Computed values

| compound | system | functional | remark | passivation reaction energy (negative if exothermic) exchanging atoms with trigonal Se and N2 molecules (Fermi level at mid-gap of Al0.25Ga0.75N) [eV] |
|---|---|---|---|---|
| N dangling bond backed by two Al and one Ga, with the N replaced by Se, near the Si3N4/polar Al0.25Ga0.75N interfaces | 1.0 Å into the Al0.25Ga0.75N from interface 2, the N face, (000-1), of Al0.25Ga0.75N against Si3N4 | HSE06 | one site in one model; not checked against measurements | -0.77 |